Computed values

1. zinc-blende SeZn, aluminum–lithium complex (AlZn–LiZn), charge 0, atom: Se with 1 Al at 2.37 Å, 2 Zn at 2.46 Å and 1 Li at 2.51 Å, 2.4 Å from the defect: r2SCAN ground-state Bader charge of Se -1.16 e, defect-induced change in the Bader charge on selenium -0.36 e
2. molybdenite (MoS2) in P63/mmc, No. 194, rhenium–selenium complex (ReMo–SeS), 2H polytype, at the measured lattice, charge +1, atom: Se with 1 Re at 2.50 Å, 2 Mo at 2.52 Å and 7 S at 3.16 to 3.22 Å, part of the defect: r2SCAN ground-state Bader charge of Se -0.32 e
3. 2H-WSe2 in P63/mmc, Ta on W's site next to interstitial H, 2H polytype, at the measured lattice, charge 0, atom: Se with 2 W at 2.54 Å and 1 Ta at 2.55 Å, 2.5 Å from the defect: r2SCAN ground-state Bader charge of Se -0.62 e, defect-induced change in the Bader charge on selenium -0.08 e